RbAu2TaSe4 [P2] by r2SCAN => formation enthalpy -0.72 eV per atom
FeVO3 [P63/mmc] by r²SCAN+rVV10 => formation enthalpy -2.12 eV per atom
NaVW2O8 [P2/c] by r²SCAN+U => formation enthalpy -2.33 eV per atom
Sr2NiTaO6 [Fm-3m] by r²SCAN+U => formation enthalpy -2.79 eV per atom
CdSO4 [I-4] by r2SCAN => formation enthalpy -1.45 eV per atom; vs measured: CdSO4 (orthorhombic, Pmn21): formation enthalpy -933 kJ/mol (298 K)
K2Ge2O5 [P1] by r2SCAN => formation enthalpy -1.84 eV per atom
Fe5Ti2O10 [P1] by r²SCAN+U => formation enthalpy -2.16 eV per atom
Ca2Fe3O8 [C2] by r²SCAN+U => formation enthalpy -1.98 eV per atom
MnGeO4 [I41md] by PBEsol => formation enthalpy -1.72 eV per atom
MoPt2Si3 [Pmc21] by PBE => formation enthalpy -0.63 eV per atom
Ca2ZnAl2N4 [C2/c] by r2SCAN => formation enthalpy -1.11 eV per atom
ZnMoTeO6 [P21212] by PBE => formation enthalpy -1.53 eV per atom
NaLi2GaP2 [Pmc21] by r²SCAN+rVV10 => formation enthalpy -0.63 eV per atom
MnVOF4 [Cc] by PBE => formation enthalpy -2.53 eV per atom
CsMnFeSe3 [C2221] by r2SCAN => formation enthalpy -0.96 eV per atom
BaO2·2H2O [Cmm2] by r²SCAN+rVV10 => formation enthalpy -1.38 eV per atom
Li2CuCr2O8 [P-1] by r2SCAN => formation enthalpy -1.81 eV per atom
Tm2Ir3Cu [R-3m] by PBEsol => formation enthalpy -0.70 eV per atom
ZrWIr4 [P4/mmm] by r2SCAN => formation enthalpy -0.63 eV per atom
NaMnF3 [Pna21] by r²SCAN+U => formation enthalpy -2.97 eV per atom
PdPtS2 [Pmmm] by r2SCAN => formation enthalpy -0.50 eV per atom
Cs2SiSe4 [C2/m] by PBE => formation enthalpy -0.90 eV per atom
Ni2ScRuO6 [R3] by r²SCAN+U => formation enthalpy -1.83 eV per atom
Rb3TaS4 [I-43m] by r2SCAN => formation enthalpy -1.45 eV per atom
InBi [P4/nmm] by r2SCAN => formation enthalpy -0.03 eV per atom
Na4FeOF4 [P-1] by r²SCAN+U => formation enthalpy -2.59 eV per atom
RbEuTa2O7 [P4/mmm] by r2SCAN => formation enthalpy -3.02 eV per atom
KOH·3H2O [Cmm2] by r²SCAN+rVV10 => formation enthalpy -1.18 eV per atom
KCoAsO4 [R-3] by r2SCAN => formation enthalpy -1.58 eV per atom
Y2TeSeS [R3m] by r²SCAN+rVV10 => formation enthalpy -1.97 eV per atom
Be3H4Cl2 [P1] by HSE06 => formation enthalpy -0.55 eV per atom
CsMgAs [P4/nmm] by r²SCAN+rVV10 => formation enthalpy -0.86 eV per atom